Formula	Space group	Case	Theory	Remark	Result
BaUSi2O8 (0 1 0)	Cmcm, no. 63	O termination above Ba, from the bulk band edges	r²SCAN	-	E_vac − E_VBM 6.8 eV
MgZnS2	Pmc21, no. 26	aluminum substitutional on zinc (AlZn)	r2SCAN with HSE06 band edges	-	transition level ε(+1/0) measured from the VBM 3.82 eV; transition level ε(+1/0) measured down from the CBM 0.06 eV
zircon-type HfSiO4	-	pair made of a hafnium vacancy and a fluorine substitutional on oxygen (VHf–FO)	HSE	v_Hf(-4) may not be converged	pairing energy (positive if bound) for (F(O)-V(Hf)) (q = -3) from F(O) (q = +1) + V(Hf) (q = -4) 2.50 eV
TiFeP	Pnma	-	r²SCAN	-	net magnetic moment μ 0.0 μ_B/atom
Ag2HgSnTe2S2	C2, no. 5	mercury vacancy (VHg)	r2SCAN+rVV10 with HSE06 band edges	-	transition level ε(0/-2) measured from the VBM 0.53 eV; transition level ε(0/-2) measured down from the CBM 0.12 eV
Ta2V0.25Mg0.75O6	P42/mnm, no. 136	randomly mixed alloy	HSE	-	calculated band gap 1.6 eV
monoclinic HfO2	P21/c, no. 14	pair made of a nitrogen substitutional on oxygen and a carbon substitutional on oxygen (NO–CO)	HSE	C_O–N_O(+7) may not be converged; a level of C_O–N_O may be missing; shallow levels aren't counted	most positive stable net charge 7 e
AlCl3 (1 1 0)	C2/m, no. 12	Cl termination above Cl and Al	r2SCAN+rVV10	-	outward displacement of the outermost Cl atoms relative to the slab centre 0.53 Å
delafossite AgRhO2	R-3m	Rh on Ag's site	DD-RSH-CAM	-	transition level ε(+1/0) measured from the VBM 0.50 eV; transition level ε(+1/0) measured down from the CBM 1.92 eV; transition level ε(0/-1) measured from the VBM 1.93 eV; transition level ε(0/-1) measured down from the CBM 0.49 eV; transition level ε(-1/-2) measured from the VBM 2.39 eV; transition level ε(-1/-2) measured down from the CBM 0.03 eV
MgNH (11-20)	P6/m, no. 175	2 H termination above MgNH	r²SCAN	-	surface energy γ 0.6 J/m²
MgHgCd2S4	I-42m, no. 121	lithium substitutional on magnesium (LiMg)	HSE	-	transition level ε(+1/-1) measured from the VBM 0.78 eV; transition level ε(+1/-1) measured down from the CBM 1.43 eV
Zn0.75Cd0.25GeP2	I-42d, no. 122	randomly mixed alloy	r²SCAN	-	formation energy per atom -0.3 eV per atom
cuspidine-type Pr4Ga2O9	-	magnesium substitutional on gallium (MgGa), site 4e at 0.15 0.19 0.62	r2SCAN with HSE06 band edges	further charges may be stable; 4f levels left out	transition level ε(0/-1) measured from the VBM 1.23 eV; transition level ε(0/-1) measured down from the CBM 3.92 eV
Nb3Si	I-4, no. 82	neutral niobium vacancy (VNb), site 8g at 0.01 0.14 0.24, Nb-rich	r²SCAN	-	defect formation energy without geometry optimisation 3.17 eV; ΔM_net 0.0 μB
Ge2Se3 (0001)	R-3m, no. 166	Se termination above Ge	r2SCAN+rVV10	-	work function 5.2 eV
ZnTiF6	R-3	Li on Zn's site, in the growth that favours it most	r2SCAN with HSE06 band edges	further charges may be stable	midgap formation energy -0.27 eV